Simulation summary

## pyrochlore dysprosium stannate
r²SCAN results
shear modulus: 104 GPa
elastic modulus (E): 264 GPa

## Li8CrMn2Si6F6 in I4/mmm, No. 139
r²SCAN results
atomic volume: 10.1 Å^3/atom

## full-Heusler Li2TlBi
r2SCAN+rVV10 results
atomic volume: 22.4 Å^3/atom

## Ti8N7 in P4332
r²SCAN results
formation energy per atom: -1.87 eV per atom

## Nb5S4 in I4/m, No. 87
r²SCAN results
ρ_calc: 6.33 g/cm³
energy relative to competing phases: 12 meV per atom
cohesion energy: 5.91 eV per atom
total density of states (TDOS) at EF: 0.53 per eV per atom

## LiLuMo2O8 in I-4, No. 82, (114) face
r²SCAN results
remark: perhaps lowered by a distortion
surface energy per unit area: 0.61 J/m²

## Ni2Ga3Ge in Pnma
r²SCAN results
formation energy per atom: -0.30 eV per atom

## Ti2NbGaH in P4/mmm, No. 123
GGA-PBEsol results
bulk modulus: 150 GPa

## Rb4Ga4Ge19 in P-43n, No. 218, (221) face
r²SCAN results
remark: may be polar
surface energy per unit area: 0.88 J/m²

## Sr4ONH2 in R-3m, (01-12) surface
r2SCAN+rVV10 results
work function: 2.83 eV

## LiAlW2O8 in Cm, No. 8
r2SCAN+U results
ρ_calc: 6.21 g/cm³
energy relative to competing phases: 38 meV per atom

## sodium metaaluminate in Pbca, No. 61
r²SCAN results
bulk modulus: 80 GPa